Computed values

HSE06 gives oxygen interstitial defect in amorphous In-Ga-Zn oxide of metal composition In:Ga:Zn = 3:2:1 (at a site where it rests at charge 0 as a peroxide ion, with O bonded to Ga at 1.94 Å, Ga at 2.00 Å, and O bonded to Zn at 1.97 Å, Zn at 2.35 Å, Fermi level at the conduction band minimum, against ½O2) (remark: a learned potential made the glass; not checked against measurements, and a related check on crystals missed; one site in one model) an energy of formation for charge state 0 of 1.19 eV and an energy of formation for charge state -2 of -0.52 eV.